Calculated properties

Q: What does DFT (r2SCAN) give for trigonal BiCaNaF6 (space group P3, #143)?
A: The crystal density is 5.56 g/cm³, the decomposition energy ΔEd (compound minus competing phases) is -13 meV per atom and the crystal binding energy relative to isolated atoms is 4.45 eV per atom.

Task: estimate the DFT (r2SCAN) result for tetragonal UY3N4 (space group I4/mmm, #139).
Answer: crystal density 7.93 g/cm³, decomposition energy ΔEd (compound minus competing phases) 16 meV per atom and crystal binding energy relative to isolated atoms 6.48 eV per atom

Task: estimate the r2SCAN+rVV10 result for hexagonal Co3CsTe3 (space group P63/m, #176).
Answer: crystal density 6.19 g/cm³ and crystal binding energy relative to isolated atoms 3.63 eV per atom

Task: estimate the DFT (r2SCAN) result for orthorhombic WTa4C3 (space group Cmcm, #63) (spin-restricted).
Answer: crystal density 15.31 g/cm³, crystal binding energy relative to isolated atoms 8.34 eV per atom and electronic density of states at the Fermi level N(EF) 0.201 per eV per atom

Q: What does DFT (PBE) give for trigonal Th2YHO5 (space group P3m1, #156)?
A: The crystal density is 8.29 g/cm³, the decomposition energy ΔEd (compound minus competing phases) is 12 meV per atom and the crystal binding energy relative to isolated atoms is 7.18 eV per atom.

Q: What does r2SCAN+rVV10 give for tetragonal Rb5OI2Br (space group P4mm, #99)?
A: The crystal density is 3.57 g/cm³, the decomposition energy ΔEd (compound minus competing phases) is 23 meV per atom and the crystal binding energy relative to isolated atoms is 2.85 eV per atom.

Q: What does DFT (PBEsol) give for TlCuSb2Te4 (space group Cmc21)?
A: The crystal density is 7.07 g/cm³.

Q: What does DFT (PBE) give for Ba5Cd2Sb4O2 (space group C2/m)?
A: The crystal density is 5.97 g/cm³, the decomposition energy ΔEd (compound minus competing phases) is -14 meV per atom, the crystal binding energy relative to isolated atoms is 3.49 eV per atom and the electronic density of states at the Fermi level N(EF) is 0.02 per eV per atom.

In experiments on Hf3N4 (cubic (c-Hf3N4), I-43d), the density is 13.06 g/cm³.
Task: estimate the DFT (r2SCAN) result for orthorhombic hafnium(IV) nitride (space group Pnma, #62).
Answer: crystal density 12.19 g/cm³, decomposition energy ΔEd (compound minus competing phases) 78 meV per atom and crystal binding energy relative to isolated atoms 7.26 eV per atom

Task: estimate the DFT (PBE) result for cubic PbPd6Na (space group Fm-3m, #225).
Answer: crystal density 10.73 g/cm³, decomposition energy ΔEd (compound minus competing phases) 46 meV per atom, crystal binding energy relative to isolated atoms 3.45 eV per atom and electronic density of states at the Fermi level N(EF) 0.98 per eV per atom

In experiments on Cu2O (Pn-3m), the density is 5.9 g/cm³ (cuprite) and the cohesive energy is 1094.4 kJ/mol (standard enthalpy of atomisation at 298 K).
Task: estimate the DFT (r2SCAN) result for cuprite (cuprous oxide).
Answer: crystal density 6.21 g/cm³, decomposition energy ΔEd (compound minus competing phases) 27 meV per atom and crystal binding energy relative to isolated atoms 4.03 eV per atom

Q: What does DFT (r2SCAN) give for hexagonal Pb2Cs (space group P63/mmc, #194)?
A: The crystal density is 6.69 g/cm³, the crystal binding energy relative to isolated atoms is 2.34 eV per atom and the electronic density of states at the Fermi level N(EF) is 0.49 per eV per atom.

Q: What does DFT (PBE) give for tetragonal OsTa2 (space group I4/mmm, #139)?
A: The crystal density is 18.14 g/cm³, the crystal binding energy relative to isolated atoms is 8.51 eV per atom and the electronic density of states at the Fermi level N(EF) is 0.70 per eV per atom.

Q: What does DFT (r2SCAN) give for rhombohedral Hg4Sc3C (space group R-3, #148)?
A: The crystal density is 9.45 g/cm³, the decomposition energy ΔEd (compound minus competing phases) is 123 meV per atom, the crystal binding energy relative to isolated atoms is 2.99 eV per atom and the electronic density of states at the Fermi level N(EF) is 0.67 per eV per atom.

Task: estimate the DFT (PBE) result for YMgAu2 (space group Fm-3m).
Answer: crystal density 10.05 g/cm³, decomposition energy ΔEd (compound minus competing phases) -35 meV per atom, crystal binding energy relative to isolated atoms 3.74 eV per atom and electronic density of states at the Fermi level N(EF) 0.53 per eV per atom

Q: What does r2SCAN+rVV10 give for Ba6Hf5S16 (space group I4/mmm)?
A: The crystal density is 5.42 g/cm³, the decomposition energy ΔEd (compound minus competing phases) is 16 meV per atom and the crystal binding energy relative to isolated atoms is 5.73 eV per atom.